When a 2D slab of Sn2PtS5Se (space group Cm) (1-layer-thick film) is calculated with vdW-DF-C09, the calculated smallest direct gap is 1.809 eV.